First-principles data

r²SCAN+rVV10 gives H2 adsorbed on a-HfO2 (6.7 OH/nm²) after dissociative adsorption of MoOCl4 into MoOCl3* and Cl* (1.19 nm² surface unit cell) (remark: not checked against measurements; one patch of a glass that a learned potential made; the precursor's own reaction is doubtful; the reference surface relaxed to a lower form) a ΔE_ads for the molecularly adsorbed state (negative = stable) of -0.03 eV.
rev-vdW-DF2//r²SCAN+rVV10 gives HfCl4 adsorbed on a full inhibitor layer of methanethiol (bound by MeSH → CH3S* + ½ H2; 6.1 per nm²) on bare Cu(111) surface (1.48 nm² surface unit cell) (remark: not checked against measurements; the inhibitors move aside, over an unknown barrier) a ΔE_ads for the molecularly adsorbed state (negative = stable) of -0.72 eV.
optB88-vdW//r²SCAN+rVV10 gives bis(ethylcyclopentadienyl)ruthenium adsorbed on a full inhibitor layer of (dimethylamino)trimethylsilane (bound by SiMe3(NMe2) + H* → SiC3H9* + C2H7N; 0.7 per nm²) on SiOCH model surface of methylated a-SiO2 (2.8 Si-CH3/nm², 1.4 OH/nm²) (1.45 nm² surface unit cell) (remark: not checked against measurements; one patch of a glass that a learned potential made; the slab may have a lower form) a ΔE_ads for the molecularly adsorbed state (negative = stable) of -0.98 eV.
optB88-vdW//r²SCAN+rVV10 gives bis(ethylcyclopentadienyl)ruthenium adsorbed on a full inhibitor layer of acetic acid (bound by AcOH + OH* → C2H3O2* + H2O; 4.5 per nm²) on hydroxylated monoclinic ZrO2 (-111) surface with a bridging OH density of 4.5 nm⁻² (1.33 nm² surface unit cell) (remark: not checked against measurements) a ΔE_ads for the molecularly adsorbed state (negative = stable) of -1.14 eV.
optB88-vdW//r²SCAN+rVV10 gives (1-ethyl-1,4-cyclohexadiene)(ethylbenzene)ruthenium adsorbed on amorphous WO3 with 4.1 × 10¹⁴ OH/cm² (model of W native oxide) (1.46 nm² surface unit cell) (remark: not checked against measurements; an electron probably moves on adsorption; crowded by its periodic images; may be too low, as electrons probably enter the slab's coarsely sampled conduction band; one patch of a glass that a learned potential made; the adsorbed molecule is an ion) a ΔE_ads for the molecularly adsorbed state (negative = stable) of -1.48 eV.
RPBE//r²SCAN+rVV10 predicts that trimethoxy(propyl)silane adsorbed on O-terminated TiN(111) with 1 ML O on the sites of the next N layer and H on 1/3 of the O atoms (0.93 nm² surface unit cell) (remark: not checked against measurements; includes a surface proton's move) has a ΔE_ads for the molecularly adsorbed state (negative = stable) of 0.06 eV.
rev-vdW-DF2//r²SCAN+rVV10 predicts that tetrakis(dimethylamido)hafnium adsorbed on a full inhibitor layer of 1,3-dimethylimidazol-2-ylidene (bound by IMe → C5H7N2* + ½ H2; 3.4 per nm²), less one molecule per cell, on bare W(110) surface (1.48 nm² surface unit cell) (remark: not checked against measurements) has a ΔE_ads for the molecularly adsorbed state (negative = stable) of -0.85 eV.
rev-vdW-DF2//r²SCAN+rVV10 predicts that chlorotrimethylsilane adsorbed on amorphous Al2O3 surface with an OH density of 7.2 nm⁻² (1.11 nm² surface unit cell) (remark: not checked against measurements; one patch of a glass that a learned potential made; the slab has a lower form) has a ΔE_ads for the molecularly adsorbed state (negative = stable) of -0.66 eV.